Crystal	Symmetry	System	Functional	Result
VRbBr6	F-43m	keeping the CsVBr6 lattice	DFT (PBEsol)	calculated direct band gap 0.276 eV
FeSiAl	I4mm	-	DFT (PBEsol)	mean density of states in a window of roughly ±0.2 eV centred on EF 0.387 states/eV per atom; ⟨vF⟩ 3.096 10⁵ m/s; degree of spin polarisation around EF -2.80 %; VRH shear modulus G 87.32 GPa; E_VRH 222.3 GPa; C11 210.7 GPa